Computed values

## an O vacancy in amorphous In-Ga-Zn oxide (In:Ga:Zn = 3:2:1), 174-atom sample no. 2, Fermi level at the conduction band minimum, against ½O2
r²SCAN results
remark: a learned potential made the glass; not checked against measurements; corrected for the glass's own relaxation
sum of the lowest formation energy and the long-range migration barrier, charge +2: 2.90 eV

## O-site vacancy in an amorphous InGaZnO4 model cooled at 270 K/ps, 168-atom sample no. 5, Fermi level at the conduction band minimum, against ½O2
HSE06 (relaxed in HSE06) results
remark: a learned potential made the glass; not checked against measurements; corrected for the glass's own relaxation; a lower path may be missing
sum of the lowest formation energy and the long-range migration barrier, charge +2: 3.54 eV

## a-In-Ga-Zn-O (In:Ga:Zn = 3:1:1) containing an H_i defect, 168-atom sample no. 3, Fermi level at the conduction band minimum, against ½H2
HISS results
remark: a learned potential made the glass; the activation energy is too high, to judge by measurements; corrected for the glass's own relaxation
sum of the lowest formation energy and the long-range migration barrier, charge +1: 0.53 eV

## V_O in amorphous Ga-Zn-O (Ga:Zn = 2:1 at. ratio), 168-atom sample no. 7, Fermi level at the conduction band minimum, against ½O2
DD-PBE0 results
remark: a learned potential made the glass; not checked against measurements; corrected for the glass's own relaxation
sum of the lowest formation energy and the long-range migration barrier, charge +2: 5.91 eV

## H_i in a-In-Ga-O (In:Ga = 2:1), 180-atom sample no. 2, Fermi level at the conduction band minimum, against ½H2
DD-PBE0 results
remark: a learned potential made the glass; the activation energy is too high, to judge by measurements
sum of the lowest formation energy and the long-range migration barrier, charge +1: 0.45 eV

## V_O in amorphous In-Ga-O (In:Ga = 1:1 at. ratio), 180-atom sample no. 1, Fermi level at the conduction band minimum, against ½O2
HSE06 results
remark: a learned potential made the glass; not checked against measurements
sum of the lowest formation energy and the long-range migration barrier, charge +2: 3.06 eV

## O-site vacancy in amorphous quaternary In–Ga–Zn–O, In:Ga:Zn = 2:1:1, mean over samples, Fermi level at the conduction band minimum, against ½O2
r²SCAN results
remark: a learned potential made the glass; not checked against measurements
sum of the lowest formation energy and the long-range migration barrier, charge +2: 2.94 eV

## interstitial H in amorphous In-Ga oxide (In:Ga = 3:1), 180-atom sample no. 4, Fermi level at the conduction band minimum, against ½H2
HSE06 results
remark: a learned potential made the glass; the activation energy is too high, to judge by measurements
sum of the lowest formation energy and the long-range migration barrier, charge +1: -0.05 eV